DFT results

Q: What does DFT-r2SCAN give for CsNa₂NpF₆ in R3?
A: The sizes of spin moments (with spin-orbit coupling, Np) is 3.26 μB and the net spin moment (with spin-orbit coupling) is 3.87 μB per formula unit.

Q: What does DFT-r2SCAN give for UNi₂B₂C in I4/mmm?
A: The sizes of spin moments (with spin-orbit coupling, U) is 1.38 μB.